Simulation summary

## orthorhombic BaCeO₃(101)/cubic Si(100) heterojunction
r2SCAN+rVV10 with HSE06 band edges results
valence band offset (BaCeO₃ relative to Si): -2.18 eV
conduction band offset (BaCeO₃ relative to Si): 0.603 eV